First-principles data

free pair of neutral potassium and antimony atoms, lowest state identified, negative values mean the antimony end is negative by scalar-relativistic r²SCAN -> dipole moment (1.2 Å apart) -6.27 D, dipole moment (1.3 Å apart) -6.37 D, dipole moment (1.4 Å apart) -6.38 D, dipole moment (1.5 Å apart) -6.37 D, dipole moment (1.6 Å apart) -6.37 D, dipole moment (1.8 Å apart) -6.42 D
gaseous Ru(NHSi(NH2)3)Cp by ωB97X-D3(BJ) -> dipole moment 2.28 D
gaseous AlCl2(dmp), dmp: 3-dimethylaminopropyl by PBE0-D3(BJ) -> dipole moment 6.04 D, HOMO energy -7.44 eV, computed HOMO-LUMO gap 6.97 eV, zero-point energy 454.2 kJ/mol, standard entropy at 298 K 439 J/(mol K), harmonic wavenumber of the strongest infrared band 638 cm-1
gaseous Sn(NEtMe)4 by PBE0-D3(BJ) -> dipole moment 0.57 D, HOMO energy -5.69 eV, computed HOMO-LUMO gap 5.45 eV, zero-point energy 1156.3 kJ/mol, standard entropy at 298 K 709 J/(mol K), harmonic wavenumber of the strongest infrared band 2947 cm-1
gaseous Al(CH3)ClI by PBE0-D3(BJ) -> dipole moment 1.88 D, HOMO energy -7.84 eV, computed HOMO-LUMO gap 6.61 eV, zero-point energy 100.0 kJ/mol, standard entropy at 298 K 367 J/(mol K)
gaseous C18H40Cl2N2Si4, from the crystal with space group P21/c, 2 formula units per primitive cell by rev-vdW-DF2 -> dipole moment 0.26 D, mean Si-Cl bond length 2.099 Å, mean Si-C bond length 1.882 Å, mean Si-N bond length 1.741 Å, mean Si-Si bond length 2.509 Å
gaseous RuH(NHSi(NH2)3)(C2H5)Cp(CO) by ωB97X-D3(BJ) (remark: a species has a lower, rearranged form) -> dipole moment 2.71 D
gaseous Zr(SiMe3)Cl3, name: trichloro(trimethylsilyl)zirconium by ωB97M-V without VV10//ωB97X-D3(BJ) -> dipole moment 1.01 D
gaseous InFCl2, name: dichlorofluoroindium by ωB97M-V without VV10//ωB97X-D3(BJ) -> dipole moment 1.03 D
an isolated pair of neutral Na and Mo atoms, lowest electronic state found, positive if the Mo end is positive by scalar-relativistic r²SCAN -> dipole moment (0.5 Å apart) 1.05 D, dipole moment (0.6 Å apart) 1.93 D, dipole moment (0.7 Å apart) 1.70 D, dipole moment (0.8 Å apart) 1.18 D, dipole moment (0.9 Å apart) -0.55 D, dipole moment (1 Å apart) -0.88 D
gaseous Si(OH)2(OSiH3)2 by ωB97X-D3(BJ) -> dipole moment 1.16 D
gaseous AlBr3(NMe3) by PBE0-D3(BJ) -> dipole moment 6.58 D, HOMO energy -7.76 eV, computed HOMO-LUMO gap 7.18 eV, zero-point energy 336.1 kJ/mol, standard entropy at 298 K 456 J/(mol K), harmonic wavenumber of the strongest infrared band 464 cm-1
gaseous ZrCp2Cl2, name: dichlorobis(cyclopentadienyl)zirconium by ωB97M-V without VV10//ωB97X-D3(BJ) -> dipole moment 4.72 D
gaseous Rh(cod)I, cod: 1,5-cyclooctadiene by ωB97X-D3(BJ) -> dipole moment 6.06 D
gaseous Ta(SiCl3)Cl4, name: tetrachloro(trichlorosilyl)tantalum by ωB97M-V without VV10//ωB97X-D3(BJ) -> dipole moment 0.53 D
gaseous Pb(NMe2)4 by PBE0-D3(BJ) -> dipole moment 0.02 D, HOMO energy -5.75 eV, computed HOMO-LUMO gap 4.30 eV, zero-point energy 853.0 kJ/mol, standard entropy at 298 K 606 J/(mol K), harmonic wavenumber of the strongest infrared band 2951 cm-1
gaseous In(SiMe3)Cl2 by PBE0-D3(BJ) -> dipole moment 6.04 D, HOMO energy -7.59 eV, computed HOMO-LUMO gap 5.75 eV, zero-point energy 298.0 kJ/mol, standard entropy at 298 K 492 J/(mol K), harmonic wavenumber of the strongest infrared band 862 cm-1
gaseous SeO2(OH)2, name: dihydroxodioxoselenium by ωB97M-V without VV10//ωB97X-D3(BJ) -> dipole moment 2.74 D
gaseous La(tBu)3 by PBE0-D3(BJ) -> dipole moment 1.14 D, HOMO energy -5.04 eV, computed HOMO-LUMO gap 3.97 eV, zero-point energy 928.6 kJ/mol, standard entropy at 298 K 618 J/(mol K), harmonic wavenumber of the strongest infrared band 2945 cm-1
gaseous WBr4S, the monomer of W2Br8S2, from the crystal with space group P21/c, 2 formula units per primitive cell by rev-vdW-DF2 -> dipole moment 0.67 D, lowest harmonic wavenumber 34 cm-1
gaseous TaMeCl4 by PBE0-D3(BJ) -> dipole moment 1.19 D, HOMO energy -8.91 eV, computed HOMO-LUMO gap 5.65 eV, zero-point energy 106.7 kJ/mol, standard entropy at 298 K 419 J/(mol K), harmonic wavenumber of the strongest infrared band 367 cm-1
free pair of neutral technetium and platinum atoms, lowest state identified, negative values mean the platinum end is negative by scalar-relativistic r²SCAN -> dipole moment (0.4 Å apart) -5.59 D, dipole moment (0.45 Å apart) -0.02 D, dipole moment (0.5 Å apart) -2.52 D, dipole moment (0.6 Å apart) -4.04 D, dipole moment (0.7 Å apart) -2.10 D, dipole moment (0.8 Å apart) -1.58 D
gaseous FeF3 by PBE0-D3(BJ) -> dipole moment 0.00 D, HOMO energy -10.47 eV, computed HOMO-LUMO gap 5.29 eV, zero-point energy 15.6 kJ/mol, standard entropy at 298 K 312 J/(mol K), harmonic wavenumber of the strongest infrared band 746 cm-1
an isolated pair of neutral Na and Tl atoms, lowest electronic state found, positive if the Tl end is positive by scalar-relativistic r²SCAN -> dipole moment (1.2 Å apart) -4.01 D, dipole moment (1.3 Å apart) -4.02 D, dipole moment (1.4 Å apart) -4.07 D, dipole moment (1.5 Å apart) -4.14 D, dipole moment (1.6 Å apart) -4.23 D, dipole moment (1.8 Å apart) -4.45 D